crystal	system	functional	remark	result
reaction Si(CH3)3(OCH(CH2N(CH3)2)(CH3))* → dmap* + Si(CH3)3* on Ni(111)	dmap: 1-dimethylamino-2-propoxide	RPBE//rev-vdW-DF2	not checked against measurements	ΔrE for separately adsorbed species 0.38 eV
otherwise clean InAs(110)	reaction PH2* → PH* + H* (decomposition of an adsorbed fragment; the group's H moves to a surface As atom that is three or more bonds from its site) at two bonded surface atoms (In-PH2 and As-H), 1.57 nm² cell	rev-vdW-DF2//r2SCAN+rVV10	not checked against measurements; the surface rearranged as it relaxed	reaction energy 1.10 eV
elementary step HCOOH* → COOH* + H* on CH2CHCH2-covered Ru(0001) with 2.9 preadsorbed CH2CHCH2 per nm²	1.02 nm² surface supercell	RPBE//rev-vdW-DF2	not checked against measurements	ΔrE for separately adsorbed species -0.24 eV
reaction Rh(cod)(Cp)* + O* → Rh(cod)* + cyclo[CH(O)CHCHCHCH]* on Rh(211)	cod: 1,5-cyclooctadiene	optB88-vdW//rev-vdW-DF2	this method puts whole depositions too far uphill; an adsorbate's ring lies on the surface, and has nearly left its metal	ΔrE for separately adsorbed species -0.79 eV
decomposition of SiI2OH* to SiI2* + OH* on the Si-terminated (10-11) facet of hexagonal-phase MoSi2	-	optB88-vdW//rev-vdW-DF2	not checked against measurements; the surface itself rearranges	ΔrE for separately adsorbed species -0.36 eV
pristine β-Ga2O3(010)	etch step HBr(g) → Br (on 2 Ga) + H (on 1 O) (HBr splitting its H-Br bond, starting over Ga and O), 1.37 nm² supercell	r2SCAN+rVV10	not checked against measurements; the surface is metastable, as it has a lower form	reaction energy from separated reactants to product -2.85 eV; energy of the same dissociation from the separated reactants to its lowest product found, which may be bonded otherwise than in the equation -2.95 eV
Si0.5Ge0.5(100)-2×1 capped with one Cl per dimer atom	etch step (*Si)2SiCl2 + Cl(g) → (*Si)SiCl3 + *Si• (Cl• breaking the Si-Si back bond; once the site has reacted with 1 Cl2), initial Si coordination: Cl at 2.04, Cl at 2.06, Si at 2.33, Si at 2.34 Å, lateral cell area 1.22 nm²	RPBE//r2SCAN+rVV10	not checked against measurements; includes the strain of a crowded layer; one random arrangement of the alloy; the path was followed in a higher electronic state; without the halogen atom's spin-orbit coupling	reaction energy from the separated reactants to the product -1.44 eV
Ir(cyclo-C(CH2CH2)CHCHCHCH)* → Ir* + cyclo-C(CH2CH2)CHCHCHCH* on Ir(100)	-	optB88-vdW//rev-vdW-DF2	this method puts whole depositions too far uphill; an adsorbate's ring lies on the surface, and has nearly left its metal	ΔrE for separately adsorbed species -0.02 eV